Calculated properties

the transition state of the gas-phase ligand exchange HfCl4 + SiH(CH3)3 → HfHCl3 + SiCl(CH3)3, singlet path | ωB97X-D3(BJ) | magnitude of the imaginary wavenumber: 116 cm-1 | hafnium–silicon interatomic distance for the additional bond joining the reactants: 3.14 Å | bond order (Mayer) of the additional Hf···Si bonding interaction between the reactants: 0.20 | total Hirshfeld charge of the reactant 1 fragment: -0.09 e
transition state of the gas-phase abstraction Ru(Me-amd)2(CO)2 + H → Ru(CH3NC(CH2)NCH3)(Me-amd)(CO)2 + H2, doublet path; Me-amd: N,N'-dimethylacetamidinate | ωB97X-D3(BJ) | magnitude of the imaginary wavenumber: 1473 cm-1 | total Hirshfeld charge of the reactant 1 fragment: 0.01 e | net spin population (α − β) on the first reactant moiety: 0.57